First-principles data

Formula & Space group & System & Theory & Remark & Result \\
\hline
reaction Mo(CH2CHCH2)Cp(CO)2* + O* → Mo(CH2CHCH2)Cp(CO)* + CO2* on Mo(110) precovered with 4.6 O per nm² & - & 1.75 nm² surface supercell & rev-vdW-DF2 & this method missed its lab check on clean surfaces' barriers; the barrier may be too high, as the path starts above the reactants' lowest state & activation barrier from the separately adsorbed reactants 2.59 eV \\
amorphous In-Ga oxide (In:Ga = 1:1) & - & O atom (bonded to 3 In and 1 Ga; 3.15 Å from the defect) at an O vacancy holding two H (charge 0; as two H on metals; the missing O was bonded to 3 In and 1 Ga; nearest metals In at 1.9 Å, In at 2.1 Å, Ga at 2.4 Å, In at 2.5 Å and In at 3.9 Å) & LAK on r²SCAN geometries & such values missed their lab check; a learned potential made the glass & quadrupole coupling C_Q of ¹⁷O -2.22 MHz \\
2H-MoS2 & P63/mmc & C on S's site next to F on S's site, 2H polytype, at the measured lattice, charge -1, Cs symmetry, local vibrational mode: the 2nd highest of 4 & r²SCAN & - & isotope shift of the harmonic wavenumber (¹³C in place of ¹²C at the defect's C) -23.7 cm-1 \\
Ge(111) surface with each topmost Ge atom bonded to one H atom & - & etch step (*Ge)SiHCl2 + HF(g) → *GeH + SiHCl2F(g) (HF breaking the last Si-Ge back bond), 1.25 nm² supercell & r²SCAN+rVV10 & - & Si-F distance at the transition state (a bond that the reaction forms) 1.91 Å; Ge-H distance at the transition state (a bond that the reaction forms) 1.86 Å; F-H distance at the transition state (a bond that the reaction breaks) 1.17 Å; Si-Ge distance at the transition state (a bond that the reaction breaks) 2.64 Å; lower bound on the transition state's imaginary frequency 936 cm-1 \\
monoclinic InGaZnO4 & No. 10 & nearest-neighbor V_In–Mg_Zn pair, cations ordered, In site, first shell of 6 O with mean distance 2.19 Å, m_tot = 1 μB at q = 0 and 2 μB at q = -1, metastable (not lowest-energy) state at q = 0 & HISS & the same atoms are lower as another defect; may be a broken-symmetry spin state; the pair isn't bound at some charges; from an extrapolated curve; such values missed their lab check & relaxation energy (charge 0, from the geometry of charge -1) 0.97 eV; Huang Rhys factor (charge 0, from the geometry of charge -1) 38 \\
amorphous In-Zn oxide (In:Zn = 1:5) & - & O atom (bonded to 4 Zn; 3.36 Å from the defect) at an O vacancy holding two H (charge 0; as two H on metals; the missing O was bonded to 2 In and 2 Zn; nearest metals Zn at 2.1 Å, Zn at 2.1 Å, In at 2.2 Å, In at 2.8 Å and Zn at 3.2 Å) & LAK on r²SCAN geometries & such values missed their lab check; a learned potential made the glass & quadrupole coupling C_Q of ¹⁷O -2.67 MHz \\
wurtzite AlN & - & nearest-neighbor Ga_Al–C_N pair, charge +1, spin 1, about C1 symmetry, nucleus: Al with 3 N at 1.85 to 1.86 Å and 1 C at 2.09 Å, 2.09 Å from the atom with the most spin & HSE & - & quadrupole coupling eQVzz/h of ²⁷Al 14.3 MHz; field-gradient asymmetry η 0.19; net spin on the atom (in its Voronoi cell) 0.075 electrons; net p spin on the atom (in its PAW sphere) 0.031 electrons; net d spin on the atom (in its PAW sphere) 0.019 electrons \\
HfO2/SiO2/Si0.5Ge0.5(001) (channel strained to Si) & - & O atom (bonded to 2 Si at 1.61 to 1.63 Å with an angle of 147°; 2.6 Å into the amorphous SiO2 from the Si0.5Ge0.5/SiO2 interface at the channel's lower face) in a stack & HSE & one small model of the interface; the alloy is an ordered stand-in & intrinsic-atomic-orbital (IAO) charge of O (ground state) -0.92 e \\
In2O3 in the amorphous state & - & In atom (bonded to 6 O; 3.95 Å from the defect) at an O vacancy holding one H (charge +1; as H on metal; the missing O was bonded to 4 In; nearest metals In at 2.1 Å, In at 2.1 Å, In at 2.4 Å, In at 2.5 Å and In at 3.5 Å) & HSE06 on r²SCAN geometries & such values missed their lab check, which had only other elements; a learned potential made the glass & quadrupole coupling C_Q of ¹¹⁵In -100 MHz \\
gaseous Al(NH3) & - & name: amminealuminium & binary-encounter-Bethe (BEB) theory on G0W0 levels//ωB97X-D3(BJ) & not checked against measurements; a structure keeps a stray imaginary mode & electron-impact ionization rate coefficient (Maxwellian electrons, kT = 2 eV) 4.8e-15 m³/s; electron-impact ionization rate coefficient (Maxwellian electrons, kT = 3 eV) 1.5e-14 m³/s; electron-impact ionization rate coefficient (Maxwellian electrons, kT = 5 eV) 4.4e-14 m³/s; electron-impact ionization rate coefficient (Maxwellian electrons, kT = 10 eV) 1.2e-13 m³/s \\
OH-terminated 4H-SiC(0001) (one OH per surface Si atom) & - & C atom (in CHF2; bonded to H and 2 F, and to O of the surface) of reacted CF2 (turned into CHF2 (with H from the slab, on O)), surface coverage 1.02 nm⁻² & PBEsol ΔSCF on r²SCAN+rVV10 geometries & an idealized termination; other products may be lower & core-level C 1s binding energy (from the vacuum level of the adsorbate-free surface, calibrated to one measured line) 295.52 eV; core-level C 1s binding-energy shift (relative to the substrate's own line) 7.65 eV \\
pristine copper (110) substrate & - & C atom (in C6H5CoO; bonded to H, 2 C and Co, and to Cu of the surface; one of 2 alike) of the adsorbed product of the step CoCp(CO)2 → Co(C5H5)(CO)* + CO*, surface coverage 0.93 nm⁻² & r²SCAN ΔSCF on r²SCAN+rVV10 geometries & not checked against measurements; the product may have lower forms & core-level C 1s binding-energy shift (relative to C bonded to H, 2 C and Co in gaseous CoCp(CO)2, after adding the adsorbate-free surface's work function) -1.78 eV; initial-state part of the C 1s shift (relative to C bonded to H, 2 C and Co in gaseous CoCp(CO)2, after adding the adsorbate-free surface's work function) 0.74 eV; final-state (screening) part of the C 1s shift (relative to C bonded to H, 2 C and Co in gaseous CoCp(CO)2, after adding the adsorbate-free surface's work function) -2.52 eV \\